{"formula": "interstitial Al at the Σ5 (310)[001] symmetric tilt grain boundary in rock-salt TiN", "case": "0.57 nm² per solute atom", "xc": "DFT (r2SCAN)", "remark": "not checked against measurements", "effect of solute on work of separation, per solute atom, Rice-Wang (positive = cohesion-enhancing, negative = embrittling), ground-state solute site on either fracture surface [eV]": -1.86, "change in work of separation per area, solute in the most favourable surface site on either side of the fracture [J m⁻²]": -0.53, "free-surface segregation energy ΔE_seg^FS in TiN, relative to the solute on an interstitial bulk site, for the most stable site on either fracture surface (negative = segregation favored) [eV]": -8.47}
{"formula": "pentatitanium trisilicide", "sg": "P6₃/mcm", "case": "interstitial C (Cᵢ), P_CH₄ = P_H₂ = 1 bar, solid solution only, compounds not considered", "xc": "RPBE on rescaled r2SCAN geometries", "remark": "not checked against measurements; beyond the dilute limit, so only a formal value", "log10 of the carbon solubility (atoms per host atom) at 100 °C": 14.5, "log10 of the carbon solubility (atoms per host atom) at 400 °C": 10.0, "log10 of the carbon solubility (atoms per host atom) at 800 °C": 8.2}
{"formula": "zinc blende AlN with Ti on 8.33% of the cation sites and C on 8.33% of the anion sites", "case": "stress-free, one quasi-random Al44Ti4C4N44 cell", "xc": "DFT-PBEsol", "remark": "not checked against measurements", "a [angstrom]": 4.408}
{"formula": "monoclinic HfO2", "sg": "P21/c", "case": "Lu on Hf's site, charge +1, spin 1, about C1 symmetry, nucleus: O with 2 Hf at 2.10 to 2.27 Å and 1 Lu at 2.25 Å, 2.82 Å from the atom with the most spin", "xc": "hybrid DFT (HSE06)", "remark": "a lower, rearranged state exists", "spin-up minus spin-down p occupation in the atom's PAW sphere [electrons]": 0.644}
{"formula": "single Bi adatom at an A step (with a square microfacet) of Ti(0001)", "xc": "transition-state theory on PBEsol", "remark": "the same calculation in r2SCAN+rVV10 missed its lab check on barriers; only a scale, as the barrier is under 3 kT", "terrace hopping rate per path at 25 °C [s⁻¹]": 2.8e+11, "terrace hopping rate per path at 100 °C [s⁻¹]": 3.5e+11, "terrace hopping rate per path at 250 °C [s⁻¹]": 4.5e+11, "terrace hopping rate per path at 400 °C [s⁻¹]": 5.2e+11}
{"formula": "reaction CN* → C* + N* on Al/Co-terminated CoAl(110) precovered with 6.6 Al(CH3) per nm²", "case": "slab area 0.91 × 10⁻¹⁴ cm² per cell", "xc": "RPBE//rev-vdW-DF2", "remark": "not checked against measurements; the program warned about an electronic state", "reaction energy with each species adsorbed separately [eV]": 0.89}
{"formula": "adsorbed Rh(C₂H₄)₂(acac) on rhodium (211) carrying 5.6 Al adatoms/nm²", "case": "1.78 nm² cell, acac: acetylacetonate", "xc": "r2SCAN+rVV10//rev-vdW-DF2", "remark": "the same calculation in rev-vdW-DF2 missed its lab check on clean surfaces; it may split as it lands; the slab's lower magnetic state isn't used; it binds differently on the clean surface", "adsorption energy relative to that on the clean surface (positive = destabilized) [eV]": 0.25}
{"formula": "clean AlN(101̄0)", "case": "C atom (in C8H24N4Ta; bonded to 3 H and N; C-N 1.46 Å; one of 2 alike) of reacted Ta(NMe2)5 (split into C8H24N4Ta (on Al and N) and C2H6N (on Al)), adsorbed at a surface density of 0.59 × 10¹⁴ per cm²", "xc": "PBEsol ΔSCF on r2SCAN+rVV10 geometries", "remark": "its lab check passed, but had no case like this; other products may be lower", "BE(C 1s) relative to E_vac of the surface prior to adsorption (single-line experimental calibration) [eV]": 292.05}
{"formula": "bare Ge(111), with adatoms and rest atoms (2×2)", "case": "etch step Cl2(g) → 2 Cl (each on 1 Ge) (Cl2 breaking its Cl-Cl bond), simulation box with 1.66 nm² in-plane area", "xc": "r2SCAN+rVV10", "remark": "its k-points omit Γ, so the gap may be too wide", "vacuum-aligned HOMO level of the starting slab [eV]": -4.79, "vacuum-referenced lowest unoccupied eigenvalue of the slab prior to the step [eV]": -4.20}
{"formula": "interstitial Au in amorphous TiB₂", "case": "seeded in the largest open-volume sites and relaxed, site-averaged", "xc": "DFT (r2SCAN)", "remark": "this method missed its lab check; a learned potential made the glass; the glass settled further at some sites; some hops end in hardly any well; single hops understate the barrier to diffusion", "E_m of the easiest single hop [eV]": 2.38, "solution energy at the easiest hop's saddle against bulk Au [eV]": 3.37}
{"formula": "titanium monosilicide", "sg": "Pnma", "case": "Ag at the Si position (AgSi)", "xc": "DFT (r2SCAN)", "net Bader charge of silver [e]": -1.30, "local magnetic moment on Ag [μ_B]": 0, "V_rel [Å³]": 8.1, "closest Ag-Si contact [angstrom]": 2.42, "closest Ag-Ti contact [angstrom]": 2.66}
{"formula": "amorphous Ga-Zn oxide (Ga:Zn = 1:5)", "case": "Ga atom (with a share of the trapped electrons; neighbours O at 1.85, 1.86 and 1.95 Å; nearest metal Zn at 2.45 Å; 1.65 Å from the defect) at an O vacancy (charge 0; the missing O was bonded to 1 Ga and 2 Zn; nearest metals Zn at 1.6 Å, Zn at 1.6 Å, Ga at 1.6 Å, Zn at 3.2 Å and Zn at 3.4 Å)", "xc": "DFT (r2SCAN)", "remark": "a learned potential made the glass", "defect-induced increase in the s-electron population of the atom's sphere": 0.08}
{"formula": "ScAl", "sg": "Pm3̄m", "case": "Ir at the Al position (IrAl), chemical potentials bounded by the elemental phases or spontaneous vacancy formation, competing compounds not considered", "xc": "RPBE on r2SCAN geometries", "remark": "not checked against measurements", "solution energy of Ir under Sc-rich conditions, relative to bulk Ir [eV]": -2.03, "solution energy of Ir under Al-rich conditions, relative to bulk Ir [eV]": -1.16}
{"formula": "amorphous phase of In-Ga-Zn-O with 2:1:3 cation stoichiometry", "case": "O atom (neighbours Ga at 1.87 Å (which has 4 O), Zn at 2.00 Å (4 O), Zn at 2.01 Å (4 O), In at 2.23 Å (3 O); 3.14 Å from the defect) at an O vacancy holding one H (charge -1; as H on metal; the missing O was bonded to 2 In and 2 Zn; nearest metals Zn at 1.8 Å, Zn at 1.9 Å, In at 2.4 Å, In at 3.1 Å and Zn at 3.5 Å)", "xc": "HSE06 ΔSCF on r2SCAN geometries", "remark": "not checked against measurements; a learned potential made the glass; the structure isn't a minimum in HSE06; it may ionize in a larger cell; metals trap two of the electrons, and in HSE06 such forms are almost never as stable as charge +1; without the cell's charged background, about 0.2 eV higher per unit of positive charge", "XPS chemical shift ΔE_b of the O 1s level relative to its mean in the defect-free film [eV]": -0.08}
{"formula": "IrCl(CO)₃* → Ir(CO)₃* + Cl* on Ir(111) already carrying 7.8 × 10¹⁴ O adatoms/cm²", "case": "slab area 1.03 × 10⁻¹⁴ cm² per cell", "xc": "RPBE//rev-vdW-DF2", "E_a from the adsorbed reactant [eV]": 0.74, "E_a,app (from the gas-phase reactant) [eV]": 0.69, "E_TS(covered) − E_TS(clean), both relative to the gas phase [eV]": 2.13}
{"formula": "Fe on Ga's site with added H near the interface of Si3N4 on the polar faces of GaN", "case": "distance from interface 1 3.2 Å, within GaN, (0001) Ga-face in contact with Si₃N₄", "xc": "DFT (r2SCAN)", "remark": "one site in one model; its depth differs with its charge; not checked against measurements", "dissociation energy to interstitial H 4.9 Å inside the GaN, Fermi level at the middle of the GaN band gap [eV]": 0.26, "hydrogen binding energy (> 0 if bound) relative to the interstitial 4.9 Å within GaN, E_F at the CBM of GaN [eV]": 1.30}
{"formula": "amorphous phase of In-Ga-Zn-O with 3:2:1 cation stoichiometry", "case": "O atom (bonded to 3 Ga; 3.41 Å from the defect) at interstitial H (charge -1; as a hydroxyl; nearest metals Ga at 2.3 Å, Zn at 2.6 Å, In at 2.7 Å, Ga at 2.7 Å and Ga at 3.0 Å)", "xc": "DFT (r2SCAN)", "remark": "such values missed their lab check; a learned potential made the glass; it may ionize in a larger cell; metals trap two of the electrons, and in HSE06 such forms are almost never as stable as charge +1", "nuclear quadrupole coupling constant C_Q of ¹⁷O [MHz]": 5.68, "asymmetry η_Q of the quadrupole coupling tensor": 0.51}
{"formula": "niobium trialuminide", "sg": "I4/mmm", "case": "P bound to the Nb vacancy, P in 8-fold Al coordination", "xc": "RPBE on rescaled r2SCAN geometries", "remark": "not checked against measurements", "ZPE-uncorrected E_bind(P_i–vacancy) with attraction taken as positive [eV]": 3.58, "E_b(P–vacancy) for interstitial P (positive = bound, incl. r²SCAN ZPE) [eV]": 3.60}
{"formula": "dizirconium silicide", "sg": "I4/mcm", "case": "zirconium atoms randomly occupying silicon lattice sites, 6.2 defects per 100 lattice sites, i.e. 19% of the Si sublattice", "xc": "DFT-PBEsol", "typical d_NN(Si–Si) [angstrom]": 2.66, "typical shortest Si–Zr distance for each Si atom [angstrom]": 2.76, "typical d_NN(Zr–Zr) [angstrom]": 2.92}
{"formula": "V_As–Cl complex near the Al₂O₃/cation-terminated In₀.₅Ga₀.₅As(001) interface", "case": "2.0 Å deep in In₀.₅Ga₀.₅As, from interface 1 at its cation-terminated top (001) face bordering Al₂O₃", "xc": "hybrid DFT (HSE06)", "remark": "one site in one model", "total spin moment in charge state +1 [μ_B]": 1, "shortest bond distance from the Cl atom, to a neighbouring Ga, charge state +1 [angstrom]": 2.433, "intrinsic atomic orbital charge, Cl atom, q = +1 [e]": -0.19, "Hirshfeld spin population of the most spin-polarized atom, In, charge state +1 [μ_B]": 0.37}
{"formula": "amorphous phase of In-Ga-Zn-O with 3:1:1 cation stoichiometry", "case": "O atom (bonded to 2 In and 2 Zn at 1.88 to 2.22 Å), non-defective cell, melt-quench realization 7", "xc": "r2SCAN with semicore states", "remark": "such values missed their lab check; a learned potential made the glass; the sign means little, as η is near 1", "nuclear quadrupole coupling constant C_Q of ¹⁷O [MHz]": 2.89}
{"formula": "a single Pt adatom on bare wurtzite ZnO(10-10)", "xc": "r2SCAN+rVV10", "remark": "this method missed its lab check on barriers; the adatom is metastable, as it's lower once it enters or rearranges the surface; the program warned about an electronic state", "hopping diffusion barrier along the second easiest direction [eV]": 1.332}
{"formula": "non-crystalline In-Zn oxide of metal composition In:Zn = 1:5", "case": "O atom (bonded to 2 In and 2 Zn; 3.04 Å from the defect) at interstitial H (charge -1; as H on metal; nearest metals In at 1.8 Å, Zn at 1.8 Å, Zn at 2.8 Å, Zn at 2.9 Å and Zn at 3.0 Å)", "xc": "DFT (r2SCAN)", "remark": "not checked against measurements; a learned potential made the glass; usually not the lowest form at this charge; without the cell's charged background, about 0.2 eV higher per unit of positive charge; with the core hole its sign may differ", "initial-state ΔBE(O 1s) vs. the O mean in the defect-free film [eV]": -0.02, "defect-induced initial-state shift in the O 1s binding energy of the same atom [eV]": -0.23}
{"formula": "amorphous SiO₂ with 1.4 free OH groups per nm²", "case": "one impact of a neutral 25 eV Xe atom, at normal incidence, lateral offsets 0.34 Å from O (0.6 Å down from the top) and 1.46 Å from Si (1.2 Å down from the top), surface at 0 K, at F_max on the projectile", "xc": "PBEsol on r2SCAN geometries", "remark": "not checked against measurements; one trajectory, not a mean; a learned potential made the glass", "potential energy relative to the slab at rest and the projectile at infinity [eV]": 4.68}